Calculated properties

1. NiSi (#62), I interstitial, secondary low-energy I kick-out site at Si, 5 Ni + 4 Si nearest neighbours, ejected Si relocated to an Ni site, distorted Ni sublattice, 0.26 Å off nearest ideal Si site: r²SCAN lowest of the three local vibrational mode energies of I (host atoms fixed) 20 meV, ħω_2 of I in the frozen host (ω_1 ≤ ω_2 ≤ ω_3) 20 meV, highest vibrational mode energy ħω of I (host atoms fixed) 22 meV
2. RhSi (#62), I_i migration, I on a Si site with the Si atom pushed out at rest, highest saddle for 3D diffusion, I coordinated by 3 Rh and 3 Si, host Rh and Si displaced from lattice sites: r²SCAN lowest of the three local vibrational mode energies of I (host atoms fixed) 17 meV, ħω_2 of I in the frozen host (ω_1 ≤ ω_2 ≤ ω_3) 18 meV, highest vibrational mode energy ħω of I (host atoms fixed) 29 meV